Computed values

Calculations on RhPtPd<sub>4</sub> (C2/m) with PET-MAD-S 1.6 (machine-learned potential) yield a volume of 14.9 Å³ per atom.